At the B2GP-PLYP-D3(BJ)//ωB97X-D3(BJ) level, the gas-phase dissociative ionization e⁻ + RuH(CO) → Ru(CO) + H⁺ + 2 e⁻ (remark: not checked against measurements) shows a minimum energy thermochemically required for the reaction at 0 K of 16.31 eV.
At the r2SCAN-D4//ωB97X-D3(BJ) level, the gas-phase dissociative electron attachment e⁻ + ZnMe(dmae) → Zn(dmae) + CH3⁻ (dmae: 2-dimethylaminoethoxo) (remark: not checked against measurements) shows a minimum energy thermochemically required for the reaction at 0 K of 3.09 eV.
At the ωB97M-V//ωB97X-D3(BJ) level, the gas-phase ion-pair formation e⁻ + tBuCOOH → CH3C(CH2)(CH3)C(O)OH⁺ (rearranged) + H⁻ + e⁻ (parent molecule: pivalic acid) (remark: not checked against measurements) shows a minimum energy thermochemically required for the reaction at 0 K of 10.20 eV.
At the ωB97M-V//ωB97X-D3(BJ) level, the dissociative attachment of a free electron to RuClBr3 (gas phase, products RuClBr2⁻ and Br) (remark: not checked against measurements) shows a minimum energy thermochemically required for the reaction at 0 K of -2.06 eV.
According to CCSD(T)//ωB97X-D3(BJ), the gas-phase dissociative ionization e⁻ + Se(SMe)2 → Se(SMe) + SMe⁺ + 2 e⁻ (remark: not checked against measurements) has a minimum energy thermochemically required for the reaction at 0 K of 11.33 eV.
At the r2SCAN-D4//ωB97X-D3(BJ) level, the dissociative attachment of a free electron to SnCl3(NH2) (gas phase, products SnCl2(NH2)⁻ and Cl) (remark: not checked against measurements) shows a minimum energy thermochemically required for the reaction at 0 K of 0.23 eV.
According to r2SCAN-D4//ωB97X-D3(BJ), the gas-phase dissociative ionization e⁻ + SiH2F(NsBu2) → SiH2(NsBu2)⁺ + F + 2 e⁻ (remark: not checked against measurements) has a minimum energy thermochemically required for the reaction at 0 K of 12.53 eV.
At the B2GP-PLYP-D3(BJ)//ωB97X-D3(BJ) level, S⁻ production by DEA to gas-phase CrS2 with CrS as the neutral fragment (remark: not checked against measurements; an electronic state is unsure) shows a minimum energy thermochemically required for the reaction at 0 K of 0.71 eV.
At the PBE0-D3(BJ)//ωB97X-D3(BJ) level, the gas-phase dissociative electron attachment e⁻ + GeCpMe3 → GeMe3⁻ + Cp (remark: not checked against measurements) shows a minimum energy thermochemically required for the reaction at 0 K of 1.60 eV.
At the PBE0-D3(BJ)//ωB97X-D3(BJ) level, the gas-phase dissociative ionization e⁻ + Hf(MeCp)2(OMe) → Hf(MeCp)2⁺ + OCH3 + 2 e⁻ (remark: not checked against measurements) shows a minimum energy thermochemically required for the reaction at 0 K of 10.00 eV.
At the r2SCAN-D4//ωB97X-D3(BJ) level, the electron-induced dipolar dissociation of gaseous GaF3(CO) into F⁻ and GaF2(CO)⁺ (remark: not checked against measurements) shows a minimum energy thermochemically required for the reaction at 0 K of 10.26 eV.
According to PBE0-D3(BJ)//ωB97X-D3(BJ), the gas-phase electron-impact dissociative ionization WFCl5 + e⁻ → Cl⁺ + WFCl4 + 2e⁻ (remark: not checked against measurements) has a minimum energy thermochemically required for the reaction at 0 K of 15.25 eV.
At the ωB97M-V//ωB97X-D3(BJ) level, the gas-phase dissociative ionization e⁻ + Rh(MeCp)(C2H4)2 → Rh(MeCp)(C2H4) + C2H4⁺ + 2 e⁻ (remark: not checked against measurements) shows a minimum energy thermochemically required for the reaction at 0 K of 11.79 eV.
At the PBE0-D3(BJ)//ωB97X-D3(BJ) level, CFCl⁺ formation from gas-phase CFClBr (e⁻ + CFClBr → CFCl⁺ + Br + 2e⁻) (remark: not checked against measurements) shows a minimum energy thermochemically required for the reaction at 0 K of 12.04 eV.
At the r2SCAN-D4//ωB97X-D3(BJ) level, the gas-phase dissociative electron attachment e⁻ + GeCp(OH) → GeCp⁻ (rearranged) + OH (remark: not checked against measurements) shows a minimum energy thermochemically required for the reaction at 0 K of 3.50 eV.
According to PBE0-D3(BJ)//ωB97X-D3(BJ), the gas-phase electron-impact dissociative ionization SiF2Br + e⁻ → Br⁺ + SiF2 + 2e⁻ (remark: not checked against measurements) has a minimum energy thermochemically required for the reaction at 0 K of 13.87 eV.
At the CCSD(T)//ωB97X-D3(BJ) level, the gas-phase ion-pair formation e⁻ + GaEt2Cl → GaEt2⁺ + Cl⁻ + e⁻ (remark: not checked against measurements) shows a minimum energy thermochemically required for the reaction at 0 K of 7.03 eV.
At the B2GP-PLYP-D3(BJ)//ωB97X-D3(BJ) level, the electron-induced dipolar dissociation of gaseous GeHCl into H⁻ and GeCl⁺ (remark: not checked against measurements) shows a minimum energy thermochemically required for the reaction at 0 K of 9.53 eV.
At the ωB97M-V//ωB97X-D3(BJ) level, the gas-phase ion-pair formation e⁻ + Mn(iPr-amd) → Mn⁺ + iPr-amd⁻ + e⁻ (iPr-amd: N,N'-diisopropylacetamidinato) (remark: not checked against measurements) shows a minimum energy thermochemically required for the reaction at 0 K of 8.21 eV.
According to CCSD(T)//ωB97X-D3(BJ), dissociative ionization of gaseous SeCl(NH2) to SeCl⁺ + NH2 + 2e⁻ by electron impact (remark: not checked against measurements) has a minimum energy thermochemically required for the reaction at 0 K of 11.92 eV.
According to PBE0-D3(BJ)//ωB97X-D3(BJ), gas-phase dissociative attachment (e + InH3(OH2) → H + InH2(OH2)⁻, anion made up of weakly associated fragments) (remark: not checked against measurements) has a minimum energy thermochemically required for the reaction at 0 K of 1.45 eV.
At the PBE0-D3(BJ)//ωB97X-D3(BJ) level, SiCl3⁺ formation from gas-phase SiFCl3 (e⁻ + SiFCl3 → SiCl3⁺ + F + 2e⁻) (remark: not checked against measurements) shows a minimum energy thermochemically required for the reaction at 0 K of 14.28 eV.
According to B2GP-PLYP-D3(BJ)//ωB97X-D3(BJ), the fragmentation of an isolated Ge(SH)4 molecule into Ge(SH)3⁻ and SH upon electron attachment (remark: not checked against measurements) has a minimum energy thermochemically required for the reaction at 0 K of 0.27 eV.
According to PBE0-D3(BJ)//ωB97X-D3(BJ), the gas-phase dissociative electron attachment e⁻ + SeMe2 → SeMe⁻ + CH3 (remark: not checked against measurements) has a minimum energy thermochemically required for the reaction at 0 K of 0.96 eV.